Simulation summary

When the (110) surface of zinc-blende AlAs [F-43m] (8.0 Å film) is calculated with DFT (r2SCAN), the E_vac − E_CBM is 4.14 eV. As measured, AlAs (F-43m) has an electron affinity of 3.5 eV (approximate value).